DFT results

Formula  Case  Method  Remark  Result
substitutional gallium (Ga_Hf) near the interface in an amorphous HfO2-on-InGaZn4O7 stack, both layers amorphous  a-HfO2 side, 6.0 Å from interface 2, site with 6 O nearest neighbors  HISS  one site in one model; involves a charge at which the stack's own anions bond to each other; the same calculation in HSE06 missed its lab check  trap energy ET − EV for the +1/-1 transition, with respect to the a-InGaZn4O7 valence band 2.26 eV
N on O's site with added H near the interface of amorphous Al2O3 on amorphous InGaZn4O7  2.2 Å into the amorphous InGaZn4O7 from interface 1  DFT-HSE06  one site in one model; the passivant doesn't stay bonded at the defect; includes a wider rearrangement of the stack; its depth differs with its charge; this method missed its lab check  trap energy ET − EV for the +5/+1 transition, with respect to the a-InGaZn4O7 valence band 1.31 eV; trap energy ET − EV for the +5/0 transition, with respect to the a-InGaZn4O7 valence band 1.30 eV